DFT results

LDA gives Y,V-codoped polar orthorhombic ZrO$_2$ (Pca2₁) with 9.38% Y and 9.38% V on the cation sites (cell relaxed to zero stress, single Zr$_{26}$Y$_3$V$_3$O$_{64}$ SQS, lowest-energy polarization inversion path found with no imposed uniformity, 32 f.u.) (remark: not checked against measurements; the polar phase is strongly distorted; the path passes a structure below both polar states) an energy barrier for polarization reversal of 13.6 meV per formula unit.
LDA gives Al-doped wurtzite Zn$_{0.67}$Mg$_{0.33}$O with Al on 12.5% of cation sites and charge-compensating vacancies on 6.25% of cation sites (cell relaxed to zero stress, single Zn$_{23}$Mg$_{16}$Al$_6$O$_{48}$ SQS, all units switched together via the layered hexagonal phase) (remark: not checked against measurements) an energy barrier for polarization reversal of 21.2 meV per formula unit and an end-point energy difference of the switching path (final minus initial) at fixed dopant arrangement of -1.8 meV per formula unit.
r2SCAN gives wz-AlN:Mg,Ti with 16.7% Mg and 16.7% Ti as percentages of all cation sites ((0001)-oriented film at 0% epitaxial strain, biaxial, one Al$_{32}$Mg$_8$Ti$_8$N$_{48}$ special quasirandom structure, uniform switching through the hexagonal layered (h-BN-type) phase) (remark: not checked against measurements) an energy barrier for polarization reversal of 262.0 meV per formula unit, an end-point energy difference of the switching path (final minus initial) at fixed dopant arrangement of -1.1 meV per formula unit and a ½ΔP on switching, c-axis component of 124.5 μC cm⁻².
r2SCAN gives Er-substituted polar orthorhombic ZrO$_2$ with Er on 6.25% of cation sites and 1.56% of the O sites vacant to compensate it ((001) film, +2% biaxial strain, one Zr$_{30}$Er$_2$O$_{63}$ SQS, lowest-barrier unconstrained switching path found, 32 f.u.) (remark: not checked against measurements; the path passes a structure below both polar states; its saddle is one of uniform reversal) an energy barrier for polarization reversal of 7.3 meV per formula unit.
HSE06 on r2SCAN+rVV10 geometries predicts that La-substituted polar orthorhombic HfO$_2$ with La on 6.25% of cation sites and 1.56% of the O sites vacant to compensate it ((001) film, +1% biaxial strain, one Hf$_{30}$La$_2$O$_{63}$ SQS, lowest-barrier unconstrained switching path found, 32 f.u.) (remark: not checked against measurements) has an energy barrier for polarization reversal of 35.9 meV per formula unit.
LDA predicts that polar orthorhombic (Pca21) HfO2 with La on 6.25% of the cation sites and Nb on 6.25% of the cation sites ((001) film at 0% biaxial strain, one quasi-random Hf28La2Nb2O64 cell, uniform polarization reversal through the tetragonal structure) (remark: not checked against measurements) has an energy barrier for polarization reversal of 51.2 meV per formula unit, an end-point energy difference of the switching path (final minus initial) at fixed dopant arrangement of -5.8 meV per formula unit and a ½ΔP on switching, c-axis component of 54.4 μC cm⁻².
LDA gives Ge,Ti-codoped polar orthorhombic Hf$_{0.5}$Zr$_{0.5}$O$_2$ (Pca2₁) with 6.25% Ge and 6.25% Ti on the cation sites (0 GPa, one Hf$_{14}$Zr$_{14}$Ge$_2$Ti$_2$O$_{64}$ quasirandom supercell, spatially uniform +P to −P switching, cross-plane oxygen motion through Pbcm) (remark: not checked against measurements) an energy barrier for polarization reversal of 133.7 meV per formula unit, an end-point energy difference of the switching path (final minus initial) at fixed dopant arrangement of 1.6 meV per formula unit and a ½ΔP on switching, c-axis component of 77.6 μC cm⁻².
r2SCAN+rVV10 gives wz-GaN:Ca,Sn with 8.33% Ca and 8.33% Sn as percentages of all cation sites (cell relaxed to zero stress, single Ga$_{40}$Ca$_4$Sn$_4$N$_{48}$ SQS, all units switched together via the layered hexagonal phase) (remark: not checked against measurements) an energy barrier for polarization reversal of 388.8 meV per formula unit, an end-point energy difference of the switching path (final minus initial) at fixed dopant arrangement of 6.4 meV per formula unit and a ½ΔP on switching, c-axis component of 126.3 μC cm⁻².
r2SCAN gives wurtzite Zn0.67Mg0.33O with Be on 4.17% of the cation sites (stress-free, one quasi-random Zn30Mg16Be2O48 cell, uniform polarization reversal through the layered hexagonal structure) (remark: not checked against measurements) an energy barrier for polarization reversal of 69.6 meV per formula unit, an end-point energy difference of the switching path (final minus initial) at fixed dopant arrangement of -1.0 meV per formula unit and a ½ΔP on switching, c-axis component of 83.3 μC cm⁻².
PBEsol gives wz-AlN:Ca,Hf with 8.33% Ca and 8.33% Hf as percentages of all cation sites ((0001) film, +1% biaxial strain, one Al$_{40}$Ca$_4$Hf$_4$N$_{48}$ SQS, lowest-barrier unconstrained switching path found, 48 f.u.) (remark: not checked against measurements) an energy barrier for polarization reversal of 65.9 meV per formula unit.
LDA predicts that Sn-doped polar orthorhombic HfO$_2$ (Pca2₁) with Sn on 6.25% of cation sites (0% biaxially strained (001) film, disorder represented by a single Hf$_{30}$Sn$_2$O$_{64}$ SQS, concerted polarization flip via Pbcm as the oxygens pass between cations from one side of their plane to the other) (remark: not checked against measurements) has an energy barrier for polarization reversal of 166.1 meV per formula unit, an end-point energy difference of the switching path (final minus initial) at fixed dopant arrangement of 0.2 meV per formula unit and a ½ΔP on switching, c-axis component of 68.6 μC cm⁻².
r2SCAN gives wz-AlN:In,Lu with 8.33% In and 8.33% Lu as percentages of all cation sites (cell relaxed to zero stress, single Al$_{40}$In$_4$Lu$_4$N$_{48}$ SQS, all units switched together via the layered hexagonal phase) (remark: not checked against measurements) an energy barrier for polarization reversal of 262.8 meV per formula unit, an end-point energy difference of the switching path (final minus initial) at fixed dopant arrangement of 4.5 meV per formula unit and a ½ΔP on switching, c-axis component of 126.3 μC cm⁻².
PBEsol gives Ca-substituted polar orthorhombic Hf$_{0.75}$Zr$_{0.25}$O$_2$ with Ca on 6.25% of cation sites and 3.12% of the O sites vacant to compensate it (0 GPa, one Hf$_{23}$Zr$_7$Ca$_2$O$_{62}$ quasirandom supercell, spatially uniform +P to −P switching, cross-plane oxygen motion through Pbcm) (remark: not checked against measurements) an energy barrier for polarization reversal of 147.3 meV per formula unit, an end-point energy difference of the switching path (final minus initial) at fixed dopant arrangement of -2.5 meV per formula unit and a ½ΔP on switching, c-axis component of 64.1 μC cm⁻².
r2SCAN gives layered La-doped Pca2₁ HfO$_2$, La on 12.5% of cation sites filling adjacent cation planes ⊥ b in turn, with compensating vacancies on 3.12% of O sites (free of stress, Hf$_{28}$La$_4$O$_{62}$ per cell, easiest unconstrained route found for 180° polarization switching in 32 formula units) (remark: not checked against measurements) an energy barrier for polarization reversal of 51.6 meV per formula unit.
PBEsol gives Ce-doped polar orthorhombic ZrO$_2$ (Pca2₁) with Ce on 6.25% of cation sites ((111) film, +1% biaxial strain, one Zr$_{30}$Ce$_2$O$_{64}$ SQS, lowest-barrier unconstrained switching path found, 32 f.u.) (remark: not checked against measurements; its saddle is one of uniform reversal) an energy barrier for polarization reversal of 26.1 meV per formula unit.
PBEsol gives Gd-substituted polar orthorhombic HfO$_2$ with Gd on 6.25% of cation sites and 1.56% of the O sites vacant to compensate it (-3% biaxially strained (111) film, disorder represented by a single Hf$_{30}$Gd$_2$O$_{63}$ SQS, concerted polarization flip along the tetragonal pathway) (remark: not checked against measurements) an energy barrier for polarization reversal of 41.4 meV per formula unit, an end-point energy difference of the switching path (final minus initial) at fixed dopant arrangement of 26.0 meV per formula unit and a ½ΔP on switching, c-axis component of 52.4 μC cm⁻².
r2SCAN gives Sc-substituted polar orthorhombic HfO$_2$ with Sc on 6.25% of cation sites and 1.56% of the O sites vacant to compensate it ((111) film, +1% biaxial strain, one Hf$_{30}$Sc$_2$O$_{63}$ SQS, lowest-barrier unconstrained switching path found, 32 f.u.) (remark: not checked against measurements) an energy barrier for polarization reversal of 39.0 meV per formula unit.
LDA predicts that Y/H co-substituted polar orthorhombic ZrO$_2$, Y at 6.25% of the cation sublattice and H at 3.12% of the anion sublattice (unstressed, one Zr$_{30}$Y$_2$O$_{62}$H$_2$ SQS, uniform polarization inversion, polar → tetragonal → reversed polar) (remark: not checked against measurements) has an energy barrier for polarization reversal of 37.5 meV per formula unit, an end-point energy difference of the switching path (final minus initial) at fixed dopant arrangement of 16.8 meV per formula unit and a ½ΔP on switching, c-axis component of 51.7 μC cm⁻².
r2SCAN+rVV10 predicts that wz-ZnO:Na,Y with 4.17% Na and 4.17% Y as percentages of all cation sites (cell relaxed to zero stress, single Zn$_{44}$Na$_2$Y$_2$O$_{48}$ SQS, lowest-energy polarization inversion path found with no imposed uniformity, 48 f.u.) (remark: not checked against measurements) has an energy barrier for polarization reversal of 59.0 meV per formula unit.
HSE06 on r2SCAN+rVV10 geometries gives Ba,Ta-codoped polar orthorhombic HfO$_2$ (Pca2₁) with 3.12% Ba and 6.25% Ta on the cation sites (σ = 0, one Hf$_{29}$Ta$_2$BaO$_{64}$ SQS supercell, coherent polarization reversal with polar/spacer layer exchange) (remark: not checked against measurements; may be too low, as this method's own top may lie elsewhere) an energy barrier for polarization reversal of 30.5 meV per formula unit.
PBEsol predicts that polar orthorhombic (Pca21) HfO2 with Al on 6.25% of the cation sites and Nb on 6.25% of the cation sites ((001) film at 0% biaxial strain, one quasi-random Hf28Al2Nb2O64 cell, uniform polarization reversal with oxygen crossing the cation planes, through Pbcm) (remark: not checked against measurements) has an energy barrier for polarization reversal of 159.7 meV per formula unit, an end-point energy difference of the switching path (final minus initial) at fixed dopant arrangement of 3.4 meV per formula unit and a ½ΔP on switching, c-axis component of 73.2 μC cm⁻².
r2SCAN+rVV10 gives polar orthorhombic (Pca21) Hf0.5Zr0.5O2 with Sc on 3.12% of the cation sites and P on 3.12% of the cation sites (stress-free, one quasi-random Hf15Zr15ScPO64 cell, uniform polarization reversal through the tetragonal structure) (remark: not checked against measurements; the tetragonal structure is distorted) an energy barrier for polarization reversal of 52.4 meV per formula unit, an end-point energy difference of the switching path (final minus initial) at fixed dopant arrangement of 0.3 meV per formula unit and a ½ΔP on switching, c-axis component of 47.9 μC cm⁻².
r2SCAN+rVV10 gives Zn-substituted polar orthorhombic ZrO$_2$ with Zn on 3.12% of cation sites and 1.56% of the O sites vacant to compensate it ((001) layer under equibiaxial strain of -2%, one Zr$_{31}$ZnO$_{63}$ special quasi-random cell, domain-wall-free switching with interchange of spacer and polar sublayers) (remark: not checked against measurements) an energy barrier for polarization reversal of 50.0 meV per formula unit, an end-point energy difference of the switching path (final minus initial) at fixed dopant arrangement of 25.1 meV per formula unit and a ½ΔP on switching, c-axis component of 56.9 μC cm⁻².
r2SCAN+rVV10 gives wurtzite ZnO doped with 8.33% Cd on the cation sites ((0001)-oriented film at 0% epitaxial strain, biaxial, one Zn$_{44}$Cd$_4$O$_{48}$ special quasirandom structure, uniform switching through the hexagonal layered (h-BN-type) phase) (remark: not checked against measurements) an energy barrier for polarization reversal of 245.5 meV per formula unit, an end-point energy difference of the switching path (final minus initial) at fixed dopant arrangement of 0.0 meV per formula unit and a ½ΔP on switching, c-axis component of 83.3 μC cm⁻².